Computed values

compound & symmetry & system & functional & remark & result & experiment \\
\hline
BiMg$_{8}$ & I4/mmm & (100) slab, 4.9 Å slab & WC & doubtful: it includes the strain energy of another functional's geometry & surface energy 0.9 J/m² & - \\
Sn$_{5}$S$_{6}$ & C2/m & (010) slab, 11.2 Å slab & r2SCAN & - & ionization potential 5.1 eV & - \\
AlNi$_{3}$Ta$_{2}$ & P6$_{3}$/mmc & (10-10) slab, 4.2 Å slab & v2-sregTM & doubtful: the result may owe much to the strain of another method's geometry & density of states within about 0.2 eV of the Fermi level 1.144 states/eV per atom & - \\
AgCu$_{2}$Ni$_{4}$ & Amm2 & - & MACE-MPA-0 (machine-learned potential) & - & transverse speed of sound in a polycrystal 2.683 km/s; elastic Debye temperature 387.9 K & - \\
Au$_{4}$Ca$_{3}$Ge$_{2}$ & C2/m & (110) slab, 8.2 Å slab & optB88-vdW & - & work function 3.7 eV & - \\
MgCdZn2O4 & I-4 & P substituting for O, 1 in 16 & PBEsol & - & calculated gap between filled and empty levels 0.000 eV & - \\
Y$_{2}$Cu$_{2}$GeSn & P3m1 & (11-20) slab, 4.4 Å slab & r2SCAN & doubtful: the gap is so narrow that the bands may be crossed or inverted & calculated smallest direct gap 0.154 eV & - \\
Al$_{2}$La$_{2}$Se & - & (11-20) slab, with a thickness of about 9 Å, orientation given in the ordered crystal's own axes & PBEsol & - & lattice constant a 7.567 Å; lattice constant b 8.201 Å; mean distance to the nearest neighbour 2.815 Å; height between the outermost atoms 6.719 Å & - \\
HgCd$_{4}$O$_{5}$ & C2/m & (100) slab, 19.3 Å slab & r2SCAN+D3(BJ) & - & density of states within about 0.2 eV of the Fermi level 0.058 states/eV per atom & - \\
Mg3Y2 & P4/mmm & - & WC & - & density of states within about 0.4 eV of the Fermi level 0.867 states/eV per atom & - \\
AlRu$_{4}$Ta$_{2}$Ti & R-3m & (11-20) slab, 6.5 Å slab & r2SCAN & - & density of states within about 0.2 eV of the Fermi level 0.721 states/eV per atom & - \\
Ga$_{2}$Co$_{5}$Mn & I4/mmm & (100) slab, 6.0 Å slab & HISS & - & calculated band gap 0.0 eV & - \\
tetragonal zircon bismuth vanadate & - & - & DD-r2SCANH & - & calculated widest gap near the Fermi level 4.171 eV; calculated gap between filled and empty levels 4.171 eV & - \\
Bi$_{2}$NiZr$_{4}$ & I4/mcm & (101) slab, 11.5 Å slab & MACE-MPA-0 (machine-learned potential) & - & surface energy 1.3 J/m² & - \\
WO3 & Pbcn & Ti substituting for W, 1 in 8 & r2SCAN & doubtful: the k-mesh, or the interpolation on it, may be too coarse & calculated widest gap near the Fermi level 1.268 eV & undoped WO3 (γ, monoclinic I): band gap = 2.6 eV (298 K) \\
AlRu$_{2}$La$_{2}$ & Immm & (100) slab, 6.0 Å slab & PBEsol & doubtful & density of states within about 0.2 eV of the Fermi level 0.765 states/eV per atom & - \\
WCrCN & P3m1 & (11-20) slab, 4.2 Å slab & PBEsol+SOC & - & density of states within about 0.2 eV of the Fermi level 0.678 states/eV per atom; largest spin moment on one atom 0.485 μB; largest orbital moment on one atom, in size 0.005 μB & - \\
Ag$_{5}$Mg$_{5}$Ba$_{2}$ & Pmmm & - & WC & - & density of states within about 0.4 eV of the Fermi level 0.524 states/eV per atom & - \\
chalcopyrite zinc germanium phosphide & I-42d & Zn-site As, 1 in every 8 substituted & SCAN+rVV10 & doubtful: it includes the strain energy of another functional's geometry & substitution energy 3.4 eV & - \\
SrLaCu2Ga12 & I4/mmm & - & r2SCAN & - & density of states within about 0.4 eV of the Fermi level 0.242 states/eV per atom; energy of mixing from SrCuGa6 and LaCuGa6 in the P4/mmm structure 2.089 meV/atom & - \\
CdPbSe$_{2}$ & R3m & Se-site Sb (3-fold site), 1 in every 14 substituted & HSE06 & - & calculated widest gap near the Fermi level 0.426 eV; calculated gap between filled and empty levels 0.117 eV; net spin moment of the cell 1 μB; largest spin moment on one atom 0.344 μB & - \\
Ni$_{7}$Co$_{2}$Fe$_{3}$ & Amm2 & neutral Co vacancy defect, 24-atom simulation cell & HSE06 & - & density of states within about 0.4 eV of the Fermi level 0.245 states/eV per atom; spin polarisation near the Fermi level -19.40 %; net spin moment of the cell 35.28 μB; largest spin moment on one atom 3.412 μB & - \\
Co4PdNi & Amm2 & (010) surface, 3.8 Å film & HSE06 & - & work function 4.4 eV & - \\
rutile germanium dioxide & - & Ge-site Rh, 1 in every 16 substituted & r2SCAN & - & net spin moment of the cell 1 μB; largest spin moment on one atom 0.555 μB & - \\
TlScTe$_{2}$ & R-3m & Te-site As, 1 in every 14 substituted & PET-MAD-S 1.6 (machine-learned potential) & - & substitution energy 1.1 eV & - \\
SnCuCa & P-62m & - & r2SCAN+D3(BJ) & - & volume 21 Å³ per atom & - \\
NbGeTe$_{4}$ & Cmc2$_{1}$ & 2D form, 1-layer-thick film & r2SCAN+D3(BJ) & - & formation energy -0.2 eV per atom & - \\
InAlSb2 & R3m & Si substituting for Al (site 2 of 2), 1 in 8 & r2SCAN+rVV10 & - & substitution energy 1.7 eV & - \\
TaZr$_{2}$Se$_{5}$Te & P1 & neutral Ta self-interstitial, relative to the pure elements, supercell of 36 atoms & rev-vdW-DF2 & doubtful: it includes the strain energy of another functional's geometry & formation energy 0.5 eV & - \\
eulytine-type bismuth germanate & - & Bi-site Si, 1 in every 8 substituted & PBEsol & - & calculated gap between filled and empty levels 1.381 eV & - \\
SnPbBiLaO$_{6}$ & R3 & - & r2SCAN & doubtful: two programs disagree under PBEsol & hole mass (harmonic mean over directions) 3.025 m_e & - \\
trivanadium silicide (V$_{3}$Si) & C2 & Si-site Zn, 1 in every 8 substituted & HSE06 & doubtful: the cells may differ in a second way, such as a distortion that only some of them made, so their differences needn't come from the stated change & density of states within about 0.4 eV of the Fermi level 0.525 states/eV per atom & - \\